We ran r2SCAN meta-GGA on Hf2Se3 [Cc] and found that its volume is 22.5 Å³/atom.
When NbMoC [Fdd2] is calculated with r2SCAN meta-GGA, the G is 142 GPa and the E is 364 GPa.